According to DFT-PBEsol, Ag4Zn2SnSiO8 [P1] has a calculated bandgap of 0.00 eV. At the rev-vdW-DF2 level, GaNb4C2P [P-6m2, #187] shows a density of states N(E) averaged over approximately EF ± 0.2 eV of 0.381 states/eV per atom.